Computed values

Within DFT-HSE06, Be on Zr's site in monoclinic ZrO2 [P21/c] (charge -1, spin 1/2, about C1 symmetry, nucleus: Zr with 7 O at 2.03 to 2.38 Å, 2.12 Å from the atom with the most spin) (remark: this charge is never the stable one; the isotropic part lacks core polarization) is found to have an axial ⁹¹Zr hyperfine coupling b (A∥ = a + 2b) of -1.05 MHz.